{"formula": "Al8 In1(100) surface", "sg": "I4/mmm", "case": "film 17.6 angstroms in thickness", "xc": "LDA", "electronic DOS in a window of about ±0.2 eV centered on the Fermi energy [states/eV per atom]": 0.411}
{"formula": "In1 N1 Sr1", "case": "(100)-oriented film, slab thickness of about 10 Å, surface indexed in the ordered cell", "xc": "MS0", "electronic DOS in a window of about ±0.2 eV centered on the Fermi energy [states/eV per atom]": 0.237}
{"formula": "Ba2NiZn", "sg": "R3m", "xc": "r²SCAN+rVV10", "electronic DOS in a window of about ±0.2 eV centered on the Fermi energy [states/eV per atom]": 0.801, "mean magnitude of the group velocity on the Fermi surface [10⁵ m/s]": 3.005}
{"formula": "Ir1 Nd1 P1", "sg": "I41md", "xc": "HSE06", "electronic DOS in a window of about ±0.2 eV centered on the Fermi energy [states/eV per atom]": 0.392, "spin polarization P close to the Fermi level [%]": 6.80, "maximum spin magnetic moment on a single atom [μ_B]": 3.030}